Simulation summary

Task: estimate the PBE0 result for Zn₂In₂As₂SeS (Pm, No. 6) (shear strain of +3.38% between the [100] and [010] directions).
Answer: threshold energy for strong absorption (10 per micrometer) 3.200 eV, reflectivity at 589 nm 24.16 %, real part of the complex refractive index at 589 nm 2.929, optical extinction coefficient at a wavelength of 589 nm 0.104, real part of the complex refractive index at 193 nm 2.509 and optical extinction coefficient at a wavelength of 193 nm 2.519

Q: What does r²SCAN give for Sr2AgO2Cl (R-3m)?
A: The threshold energy for strong absorption (10 per micrometer) is 3.594 eV, the reflectivity at 589 nm is 11.33 %, the real part of the complex refractive index at 589 nm is 2.015, the optical extinction coefficient at a wavelength of 589 nm is 0.000, the real part of the complex refractive index at 193 nm is 1.744 and the optical extinction coefficient at a wavelength of 193 nm is 0.417.

Q: What does GW (G0W0@r2SCAN) give for Ga2F3 (C2/m)?
A: The threshold energy for strong absorption (10 per micrometer) is 4.849 eV, the reflectivity at 589 nm is 9.832 %, the real part of the complex refractive index at 589 nm is 1.914, the optical extinction coefficient at a wavelength of 589 nm is 0.000, the real part of the complex refractive index at 193 nm is 2.211 and the optical extinction coefficient at a wavelength of 193 nm is 1.695.

Q: What does HSE give for Ag₂HfSeO₆ (R3, No. 146) (using the Ag₂HfTeO₆ cell parameters)?
A: The threshold energy for strong absorption (10 per micrometer) is 4.112 eV, the reflectivity at 589 nm is 11.30 %, the real part of the complex refractive index at 589 nm is 2.013, the optical extinction coefficient at a wavelength of 589 nm is 0.011, the real part of the complex refractive index at 193 nm is 2.114 and the optical extinction coefficient at a wavelength of 193 nm is 0.450.

Q: What does TASK give for KBi₂NbO₆ (R3, No. 146)?
A: The threshold energy for strong absorption (10 per micrometer) is 4.151 eV, the reflectivity at 589 nm is 14.37 %, the real part of the complex refractive index at 589 nm is 2.221, the optical extinction coefficient at a wavelength of 589 nm is 0.000, the real part of the complex refractive index at 193 nm is 2.315 and the optical extinction coefficient at a wavelength of 193 nm is 1.409.

Q: What does GGA-PBEsol give for Rb₂AgYF₆ (Fm-3m, No. 225)?
A: The threshold energy for strong absorption (10 per micrometer) is 6.312 eV, the reflectivity at 589 nm is 4.846 %, the real part of the complex refractive index at 589 nm is 1.565, the optical extinction coefficient at a wavelength of 589 nm is 0.000, the real part of the complex refractive index at 193 nm is 1.890 and the optical extinction coefficient at a wavelength of 193 nm is 0.193.

Q: What does r2SCAN+D3(BJ) give for tetrachlorosilane (SiCl₄) (I-43m, No. 217)?
A: The threshold energy for strong absorption (10 per micrometer) is 7.008 eV, the reflectivity at 589 nm is 5.738 %, the real part of the complex refractive index at 589 nm is 1.630, the optical extinction coefficient at a wavelength of 589 nm is 0.000, the real part of the complex refractive index at 193 nm is 1.962 and the optical extinction coefficient at a wavelength of 193 nm is 0.000.

Q: What does GGA-PBEsol give for MgPbP₂ (I-42d, No. 122) (+2.4% uniaxial deformation along [001], cell otherwise fixed)?
A: The threshold energy for strong absorption (10 per micrometer) is 1.221 eV, the reflectivity at 589 nm is 35.96 %, the real part of the complex refractive index at 589 nm is 3.261, the optical extinction coefficient at a wavelength of 589 nm is 1.487, the real part of the complex refractive index at 193 nm is 1.311 and the optical extinction coefficient at a wavelength of 193 nm is 2.344.

Task: estimate the r²SCAN result for 2H-tungsten(IV) selenide (P6₃/mmc, No. 194).
Answer: threshold energy for strong absorption (10 per micrometer) 1.817 eV, reflectivity at 589 nm 38.30 %, real part of the complex refractive index at 589 nm 4.190, optical extinction coefficient at a wavelength of 589 nm 0.479, real part of the complex refractive index at 193 nm 1.789 and optical extinction coefficient at a wavelength of 193 nm 2.376
In the lab, it shows a refractive index of 4.5.

Task: estimate the HSE result for Bi₂InO₄F (C2/m, No. 12) ((001) plane strained biaxially by +1.6%, remaining dimensions unchanged).
Answer: threshold energy for strong absorption (10 per micrometer) 4.333 eV, reflectivity at 589 nm 15.71 %, real part of the complex refractive index at 589 nm 2.313, optical extinction coefficient at a wavelength of 589 nm 0.000, real part of the complex refractive index at 193 nm 2.316 and optical extinction coefficient at a wavelength of 193 nm 1.405

Q: What does r²SCAN give for YInCO (P6₃mc, No. 186)?
A: The threshold energy for strong absorption (10 per micrometer) is 3.089 eV, the reflectivity at 589 nm is 25.44 %, the real part of the complex refractive index at 589 nm is 3.031, the optical extinction coefficient at a wavelength of 589 nm is 0.102, the real part of the complex refractive index at 193 nm is 2.350 and the optical extinction coefficient at a wavelength of 193 nm is 1.642.

Q: What does GW (G0W0@r2SCAN) give for Cd2BiSbO6 (R-3) (on the lattice of Zn2BiSbO6)?
A: The threshold energy for strong absorption (10 per micrometer) is 4.374 eV, the reflectivity at 589 nm is 12.88 %, the real part of the complex refractive index at 589 nm is 2.119, the optical extinction coefficient at a wavelength of 589 nm is 0.000, the real part of the complex refractive index at 193 nm is 2.385 and the optical extinction coefficient at a wavelength of 193 nm is 0.925.

Task: estimate the r2SCAN+D3(BJ) result for GeCl₃ (R-3, No. 148) (at 1 gigapascals).
Answer: threshold energy for strong absorption (10 per micrometer) 4.058 eV, reflectivity at 589 nm 9.923 %, real part of the complex refractive index at 589 nm 1.920, optical extinction coefficient at a wavelength of 589 nm 0.000, real part of the complex refractive index at 193 nm 2.188 and optical extinction coefficient at a wavelength of 193 nm 0.681

Q: What does SOGGA give for ordered Mg₀.₅Cd₀.₅Se (Amm2, No. 38) ((100) in-plane biaxial strain of +0.5%)?
A: The threshold energy for strong absorption (10 per micrometer) is 2.828 eV, the reflectivity at 589 nm is 21.67 %, the real part of the complex refractive index at 589 nm is 2.725, the optical extinction coefficient at a wavelength of 589 nm is 0.201, the real part of the complex refractive index at 193 nm is 2.362 and the optical extinction coefficient at a wavelength of 193 nm is 2.006.

Q: What does DFT-LDA give for β-gallium(II) selenide?
A: The threshold energy for strong absorption (10 per micrometer) is 2.642 eV, the reflectivity at 589 nm is 29.21 %, the real part of the complex refractive index at 589 nm is 3.347, the optical extinction coefficient at a wavelength of 589 nm is 0.132, the real part of the complex refractive index at 193 nm is 2.162 and the optical extinction coefficient at a wavelength of 193 nm is 2.295.
Experimentally, GaSe (phase not stated) has a refractive index of 2.94 (at 589 nm).

Task: estimate the GGA-PBEsol result for InWN3 (Pmc21) (+3% biaxial strain in the (001) plane, other dimensions held).
Answer: threshold energy for strong absorption (10 per micrometer) 1.741 eV, reflectivity at 589 nm 44.29 %, real part of the complex refractive index at 589 nm 4.586, optical extinction coefficient at a wavelength of 589 nm 1.313, real part of the complex refractive index at 193 nm 1.968 and optical extinction coefficient at a wavelength of 193 nm 1.962

Q: What does HSE give for CaSbO₃ (R-3, No. 148)?
A: The threshold energy for strong absorption (10 per micrometer) is 3.126 eV, the reflectivity at 589 nm is 16.02 %, the real part of the complex refractive index at 589 nm is 2.335, the optical extinction coefficient at a wavelength of 589 nm is 0.000, the real part of the complex refractive index at 193 nm is 2.214 and the optical extinction coefficient at a wavelength of 193 nm is 0.862.

Task: estimate the DD-RSH-CAM result for VNO5 (P4/nmm).
Answer: threshold energy for strong absorption (10 per micrometer) 4.657 eV, reflectivity at 589 nm 12.57 %, real part of the complex refractive index at 589 nm 2.099, optical extinction coefficient at a wavelength of 589 nm 0.000, real part of the complex refractive index at 193 nm 2.454 and optical extinction coefficient at a wavelength of 193 nm 0.666

Task: estimate the HISS result for TlSe-type indium(II) telluride (+2.4% uniaxial deformation along [001], cell otherwise fixed).
Answer: threshold energy for strong absorption (10 per micrometer) 2.003 eV, reflectivity at 589 nm 38.04 %, real part of the complex refractive index at 589 nm 4.148, optical extinction coefficient at a wavelength of 589 nm 0.528, real part of the complex refractive index at 193 nm 1.191 and optical extinction coefficient at a wavelength of 193 nm 2.205

Q: What does r2SCAN+D3(BJ) give for bismuth selenide chloride (BiSeCl) (P2₁/m, No. 11)?
A: The threshold energy for strong absorption (10 per micrometer) is 2.885 eV, the reflectivity at 589 nm is 27.79 %, the real part of the complex refractive index at 589 nm is 3.227, the optical extinction coefficient at a wavelength of 589 nm is 0.088, the real part of the complex refractive index at 193 nm is 0.562 and the optical extinction coefficient at a wavelength of 193 nm is 1.850.

Task: estimate the SOGGA result for CaCu₂GeSe₄ (I-4, No. 82).
Answer: threshold energy for strong absorption (10 per micrometer) 1.190 eV, reflectivity at 589 nm 23.95 %, real part of the complex refractive index at 589 nm 2.530, optical extinction coefficient at a wavelength of 589 nm 0.920, real part of the complex refractive index at 193 nm 1.838 and optical extinction coefficient at a wavelength of 193 nm 1.837

Q: What does evGW0@r2SCAN give for Ca3CdS4 (Pmmm)?
A: The threshold energy for strong absorption (10 per micrometer) is 4.697 eV, the reflectivity at 589 nm is 14.96 %, the real part of the complex refractive index at 589 nm is 2.262, the optical extinction coefficient at a wavelength of 589 nm is 0.000, the real part of the complex refractive index at 193 nm is 2.560 and the optical extinction coefficient at a wavelength of 193 nm is 0.978.

Q: What does HSE give for Pb₂SnZnS₄ (P4/mmm, No. 123)?
A: The threshold energy for strong absorption (10 per micrometer) is 1.877 eV, the reflectivity at 589 nm is 44.34 %, the real part of the complex refractive index at 589 nm is 4.778, the optical extinction coefficient at a wavelength of 589 nm is 0.975, the real part of the complex refractive index at 193 nm is 1.175 and the optical extinction coefficient at a wavelength of 193 nm is 1.878.

Q: What does r²SCAN give for AgCuIn2S4 (I-42m) (+1.12% shear strain between [001] and [110])?
A: The threshold energy for strong absorption (10 per micrometer) is 1.959 eV, the reflectivity at 589 nm is 24.36 %, the real part of the complex refractive index at 589 nm is 2.802, the optical extinction coefficient at a wavelength of 589 nm is 0.602, the real part of the complex refractive index at 193 nm is 2.316 and the optical extinction coefficient at a wavelength of 193 nm is 1.665.

Q: What does r2SCAN+rVV10 give for ordered SnSe₀.₅Te₀.₅ (Cm, No. 8)?
A: The threshold energy for strong absorption (10 per micrometer) is 1.283 eV, the reflectivity at 589 nm is 55.06 %, the real part of the complex refractive index at 589 nm is 4.936, the optical extinction coefficient at a wavelength of 589 nm is 2.950, the real part of the complex refractive index at 193 nm is 0.999 and the optical extinction coefficient at a wavelength of 193 nm is 1.945.

Task: estimate the r2SCAN+D3(BJ) result for CdI2-type silicon(IV) sulfide (P-3m1, No. 164).
Answer: threshold energy for strong absorption (10 per micrometer) 4.096 eV, reflectivity at 589 nm 22.74 %, real part of the complex refractive index at 589 nm 2.823, optical extinction coefficient at a wavelength of 589 nm 0.000, real part of the complex refractive index at 193 nm 3.587 and optical extinction coefficient at a wavelength of 193 nm 1.898

Task: estimate the MGGAC result for diphosphorus trisulfide (P₂S₃) (Pnma, No. 62).
Answer: threshold energy for strong absorption (10 per micrometer) 2.115 eV, real part of the complex refractive index at 193 nm 1.874 and optical extinction coefficient at a wavelength of 193 nm 1.669

Q: What does mBEEF give for lead borophosphate (PbBPO₅) (P3₁21, No. 152)?
A: The threshold energy for strong absorption (10 per micrometer) is 5.554 eV, the reflectivity at 589 nm is 9.189 %, the real part of the complex refractive index at 589 nm is 1.870, the optical extinction coefficient at a wavelength of 589 nm is 0.000, the real part of the complex refractive index at 193 nm is 2.360 and the optical extinction coefficient at a wavelength of 193 nm is 0.527.

Task: estimate the DFT-LDA result for xenon (Xe) (Im-3m, No. 229) (at 1.5 gigapascals).
Answer: threshold energy for strong absorption (10 per micrometer) 6.745 eV, reflectivity at 589 nm 9.066 %, real part of the complex refractive index at 589 nm 1.862, optical extinction coefficient at a wavelength of 589 nm 0.000, real part of the complex refractive index at 193 nm 2.453 and optical extinction coefficient at a wavelength of 193 nm 0.089
Measurements on Xe (solid, Fm-3m) at ambient pressure find a refractive index of 1.49 (40 K).

Task: estimate the r²SCAN result for B₆NP₅ (Pmm2, No. 25) ((001) in-plane biaxial strain of -3%).
Answer: threshold energy for strong absorption (10 per micrometer) 3.727 eV, reflectivity at 589 nm 26.32 %, real part of the complex refractive index at 589 nm 3.107, optical extinction coefficient at a wavelength of 589 nm 0.014, real part of the complex refractive index at 193 nm 4.250 and optical extinction coefficient at a wavelength of 193 nm 2.550

Q: What does HSE give for Ba₂CuInO₃S (P4/nmm, No. 129) (shear strain of +3% between the [110] and [001] directions)?
A: The threshold energy for strong absorption (10 per micrometer) is 3.651 eV, the reflectivity at 589 nm is 16.49 %, the real part of the complex refractive index at 589 nm is 2.362, the optical extinction coefficient at a wavelength of 589 nm is 0.100, the real part of the complex refractive index at 193 nm is 2.469 and the optical extinction coefficient at a wavelength of 193 nm is 0.781.

Q: What does B3PW91 give for B₄BiAsSb₂ (Amm2, No. 38) ((001) in-plane biaxial strain of +0.8%)?
A: The threshold energy for strong absorption (10 per micrometer) is 3.519 eV, the reflectivity at 589 nm is 29.33 %, the real part of the complex refractive index at 589 nm is 3.362, the optical extinction coefficient at a wavelength of 589 nm is 0.033, the real part of the complex refractive index at 193 nm is 2.726 and the optical extinction coefficient at a wavelength of 193 nm is 3.519.